As5RbSr2 (space group Cmc2_1) | HSE06 | calculated band gap: 1.04 eV
C3Na3O9Y (space group Ama2) | HSE06 | calculated band gap: 6.97 eV
Ba16Mn7O32V (space group Cm) | r²SCANh | calculated band gap: 1.66 eV
Li2Ga3SbO8 (space group R-3m) | DD-r²SCANH with spin-orbit coupling | calculated band gap: 6.26 eV